oxygen interstitial near the heterointerface of an amorphous Al₂O₃ film on amorphous SiO₂, at a depth of 2.7 Å in amorphous Al₂O₃ from interface 1, bonded to 1 Al + 1 Si for q = 0 and to 3 Al for q = -2 by HSE (remark: one site in one model; shallow levels aren't counted; includes a wider rearrangement of the stack; the defect moves or rebonds away from this site) => stable charge with the Fermi level at the VBM of amorphous Al2O3 0.00 e, stable charge with the Fermi level at the CBM of amorphous Al2O3 -2 e